OH-terminated amorphous SiO2 (4.1 OH/nm²), reaction O-H* + O-SiF3* → (O)2SiF2* + HF (later ligand exchange; following O-H* + SiF4 → O-SiF3* + HF; the grafted Si is bonded to one O of the surface), surface cell area 1.45 nm² | r2SCAN+rVV10 (remark: one patch of a glass that a learned potential made) | lower bound on the imaginary mode frequency at the first-order saddle point 174 1/cm